r2SCAN-D4/SMD//B3LYP-D4 with no outer waters run on [Zn(C₂H₃N₃)(H₂O)₅]²⁺(aq) + C₂H₃N₃(aq) ⇌ [Zn(C₂H₃N₃)₂(H₂O)₄]²⁺(aq) + H₂O, ligand, in any protonation state: 1,2,4-triazole (remark: the same calculation in ωB97M-V/SMD missed its lab check; the method's mean absolute error on like measurements is 8.8 log units) finished: log10 of the binding constant at 25 °C = -1.1
PBEsol + Landauer transport run on substitutional Ni on Al sites at the Σ3 (112)[1-10] STGB in CsCl-structured RuAl, 1.15 at/nm² of solute (remark: the same calculation in r2SCAN missed its lab check on pure metals' clean boundaries; a lower, rearranged form isn't counted; may not be converged) finished: specific resistance added to the clean boundary's = 0.112 fΩ m², specific resistance = 0.734 fΩ m², mean electron reflection probability = 50.0 %, Landauer conductance per area = 0.6817 ×10¹⁵ S/m²